Compound; Symmetry; Case; experiment; Method; Remark; Specific surface energy [J m-2]
dimolybdenum nitride (Mo2N); R-3m; (11-20) facet, 4.4-Å-thick slab; -; r2SCAN; doubtful: it includes the strain energy of another functional's geometry; 2.9
MgLuYAl; F-43m; (110) surface, 10.2 Å film; -; PBEsol; -; 1.2
(100) Co2NiSi6 surface; I4/mmm; 3.8-Å-thick slab; -; PBEsol; doubtful: it includes the strain energy of another functional's geometry; 1.8
In2BPSb2; P3m1; (11-20) surface, 8.4 Å film; -; PBEsol; doubtful: it includes the strain energy of another functional's geometry; 0.4
(010) ordered Sn0.5Si0.5O2 surface; Pc; 5.3-Å-thick slab; -; SevenNet-0 (machine-learned potential); -; 0.5
In2Al3As5; Imm2; (100) surface, 4.1 Å film; -; PBEsol; -; 0.6
(100) Sr2HfSnO6 surface; I4/m; 8.5-Å-thick slab; -; LDA; -; 1.5
(110) CoNiAl2 surface; Pmm2; 6.5-Å-thick slab; -; PBE; -; 1.3
tetrataenite (FeNi); -; (110) facet, 8.7-Å-thick slab; -; AM05; -; 3.0
(11-20) ordered Cd0.2Zn0.8Se0.6Te0.4 surface; R3m; 4.2-Å-thick slab; -; PET-OMAD-S+D3(BJ) (machine-learned potential); -; 0.5
(100) TaV surface; Cmmm; 4.8-Å-thick slab; -; PBE; -; 2.4
(101) PtS-type platinous oxide surface; -; 8.0-Å-thick slab; -; PBEsol; -; 1.0
osmium diselenide (OsSe2); Pnnm; (010) facet, 14.9-Å-thick slab; -; PBEsol; -; 1.4
sinoite (disilicon dinitride oxide); -; (010) facet, 5.5-Å-thick slab; -; PBE; -; 2.0
(100) Ni3Te2 surface; P21/m; 12.2-Å-thick slab; -; MACE-MPA-0 (machine-learned potential); -; 0.3
WMo3; Immm; (010) surface, 4.4 Å film; -; PBEsol; -; 3.1
(0001) SnAl2 surface; P6222; 13.0-Å-thick slab; -; r²SCAN+SOC; doubtful: it includes the strain energy of another functional's geometry; 0.4
(100) AgCuAl surface; I4mm; 14.2-Å-thick slab; -; PBE+D3(BJ); doubtful: it includes the strain energy of another functional's geometry; 1.9
(100) YTeF surface; P4/nmm; 10.1-Å-thick slab; -; LDA; doubtful: it includes the strain energy of another functional's geometry; 1.0
(010) ordered Sb2Te2.5Se0.5 surface; Cm; 8.5-Å-thick slab; -; r2SCAN; doubtful: it includes the strain energy of another functional's geometry; 0.2
(10-10) In6As3SbP2 surface; P31m; 12.9-Å-thick slab; -; PBEsol; -; 0.5
(0001) β-trisilicon tetranitride surface; P63/m; 7.3-Å-thick slab; Si3N4 (phase not stated): mean surface energy = 1.8 J/m² (clean powder); PET-OMAD-S (machine-learned potential); -; 2.8
(10-10) wurtzite mercury(II) selenide surface; P63mc; 3.8-Å-thick slab; -; PET-OMAD-S (machine-learned potential); -; 0.2
(10-11) hexagonal close-packed elemental rhodium surface; -; 10.4-Å-thick slab; -; PBE; -; 2.1
CSi3; P3m1; (11-20) surface, 6.7 Å film; -; MACE-MPA-0 (machine-learned potential); -; 0.9
In2PAs; P3m1; (11-20) surface, 4.2 Å film; -; revPBE; doubtful: it includes the strain energy of another functional's geometry; 0.3
(11-20) ordered MgS0.25Se0.75 surface; P-6m2; 6.7-Å-thick slab; -; PET-OMat-S (machine-learned potential); -; 0.4
(010) orthorhombic dicadmium stannate surface; -; 5.0-Å-thick slab; -; PBEsol; -; 0.9
(111) CoCu3 surface; Pm-3m; 6.1-Å-thick slab; -; MEAM (force field); -; 1.3
(110) B3 zinc monoxide surface; -; 9.8-Å-thick slab; -; PBE; -; 0.9
β-LiAl; Fd-3m; (110) surface, 6.7 Å film; -; PBEsol; -; 0.8
(010) ordered Sn0.5Ge0.5Se0.5Te0.5 surface; R3m; 8.4-Å-thick slab; -; PBEsol; -; 0.3